Calculated properties

4H-SiC, ε_biax = -1.5% in the (11-20) plane | MEAM (force field) | strain-induced change in total energy: 7.302 meV atom⁻¹ | average of the two in-plane principal stresses (tension taken as positive): -7.603 GPa
Sc2InAlN4 [No. 166], ε_biax = -1.5% in the (0001) plane | PET-OMAD-S (machine-learned potential) | strain-induced change in total energy: 7.288 meV atom⁻¹ | average of the two in-plane principal stresses (tension taken as positive): -7.482 GPa